Computed values

## Tl2KBrF2 (P2_1/m, No. 11)
r²SCAN+rVV10 results
effective electron mass in the b direction: 0.55 mₑ
electron effective mass at 10° from the a axis: 0.77 mₑ
effective electron mass at 10° to the ab-plane normal: 2.0 mₑ

## K3ErS3O12 (Pc, No. 7)
DFT (r2SCAN) results
effective mass of conduction electrons along a direction inclined 6° to the reciprocal lattice vector a*: 0.62 mₑ
effective mass of electrons at an angle of 6° to the crystallographic c axis: 0.64 mₑ
effective electron mass in the b direction: 0.77 mₑ

## LiAsBr4 (C2/c)
r²SCAN+rVV10 results
effective electron mass at 3° to the ab-plane normal: 1.1 mₑ
electron effective mass at 3° from the a axis: 4.2 mₑ
effective electron mass in the b direction: 4.3 mₑ

## Cu2SrO3 (Cmmm, No. 65)
DFT (r2SCAN) results
effective electron mass in the b direction: 1.8 mₑ
electron effective mass along [100]: 2.6 mₑ
m_e*[001]: 24 mₑ

## fransoletite (Ca3Be2(HPO4)2(PO4)2·4H2O)
DFT (r2SCAN) results
electron effective mass along [100]: 0.50 mₑ
effective electron mass in the b direction: 0.53 mₑ
out-of-plane (⊥ ab) electron effective mass m*: 0.54 mₑ

## KHgHF6 (P-1, No. 2)
DFT (r2SCAN) results
m_e* along [110]: 2.4 mₑ
electron effective mass m_e* at 21° to [1−11]: 20 mₑ

## AlOF (Pnma)
DFT (r2SCAN) results
m_e*[001]: 0.46 mₑ
effective electron mass in the b direction: 0.47 mₑ
electron effective mass along [100]: 0.47 mₑ

## SrCmAtO6 (P-31c, No. 163)
DFT (r2SCAN) results
ab-plane effective electron mass: 0.80 mₑ
m_e*[001]: 1.1 mₑ